First-principles data

r²SCAN+rVV10 gives Fm-3m BaSe(100) on P63/mmc MoTe2(0001) an ideal work of separation of 0.340 J/m^2, a smallest cross-interface atomic separation of 3.68 angstrom and an interfacial dipole energy of -0.493 eV.
r²SCAN+rVV10 predicts that a Sn(101) contact to ML SnO has an unrelaxed separation energy per unit area of 0.341 J/m^2, an interlayer distance of 3.16 angstrom, a contact work function of 4.19 eV and a ΔE_vac on adding the sheet of -0.226 eV.
r²SCAN+rVV10 predicts that InP(110) covered by Tb2O2Te(103) has an ideal work of separation of 0.877 J/m^2, a smallest cross-interface atomic separation of 2.28 angstrom and an interfacial dipole energy of -0.994 eV.
r²SCAN+rVV10 with HSE06 band edges gives AlF3(11-20) deposited on tetragonal BaTiO3(110) a band offset VBM(AlF3) − VBM(BaTiO3) of -3.68 eV and a band offset CBM(AlF3) − CBM(BaTiO3) of 3.78 eV.
r²SCAN+rVV10 gives P63mc ZnO(11-20) on P-43m Cu3VS4(100) a smallest cross-interface atomic separation of 1.88 angstrom.
r²SCAN+rVV10 predicts that InSe(0001) (P6_3/mmc) covered by WC(10-10) (remark: this method failed a lab check: work of separation) has an ideal work of separation of 0.337 J/m^2.
r²SCAN+rVV10 gives TaON(111) covered by SrNb2O6(011) an ideal work of separation of 0.835 J/m^2, a smallest cross-interface atomic separation of 1.97 angstrom and an interfacial dipole energy of -1.77 eV.
r²SCAN+rVV10 gives Ru(10-11) covered by HfSi(210) an ideal work of separation of 5.16 J/m^2, a smallest cross-interface atomic separation of 2.38 angstrom and a contact potential of -0.765 eV.